formula; system; functional; remark; result
Cu2O(100) with 5.6×10¹⁴ cm⁻² bridging OH (copper native oxide model); "reaction C4H9S* + H2 → BuSH + H* at a full inhibitor layer of butanethiol (bound by BuSH + OH* → C4H9S* + H2O; 5.6 per nm²), 1.43 nm² supercell, gas pressure 10 Pa"; transition-state theory on optB88-vdW//r²SCAN+rVV10; "r2SCAN+rVV10 missed its lab check on layers' densities and losses; a higher saddle may lie on the way"; "log10 of the backward rate constant (s⁻¹) at 250 °C 7.5; base-10 logarithm of the reactive sticking coefficient, 250 °C -19.2"
non-crystalline TiO2 with 4.1 surface OH groups per square nanometer; "reaction O-H* + Ru(tmm)(CO)3 → O-Ru(CO)3(tmm·H)* (Ru(tmm)(CO)3 = tricarbonyl(trimethylenemethane)ruthenium) at a full inhibitor layer of aniline (bound by aniline + OH* → C6H6N* + H2O; 2.7 per nm²), 1.46 nm² supercell, gas pressure 10 Pa"; transition-state theory on r²SCAN+rVV10; "not checked against measurements; an unconfirmed saddle; one patch of a glass that a learned potential made; other bonds change too; with estimated vibrations"; log10 of the backward rate constant (s⁻¹) at 250 °C -4.2